Computed values

Formula & Symmetry & System & Theory & Result \\
\hline
AlBaGa$_2$Zn & I$\bar{4}$m2 & neutral argon interstitial defect ($\mathrm{Ar_{i}}$), supercell size: 25 atoms & r²SCAN & average DOS within approximately ±0.4 eV of the Fermi level 0.255 states/eV per atom \\
Bi$_2$ClEuO$_4$ & P4/mmm & bromine at the chlorine position ($\mathrm{Br_{Cl}}$), 1-in-4 replacement & mBEEF & average DOS within approximately ±0.4 eV of the Fermi level 0.217 states/eV per atom; degree of spin polarisation around E$_F$ 98.38 %; net spin magnetisation per cell 24 μB; largest single-site spin moment (m$_{max}$) 6.089 μB \\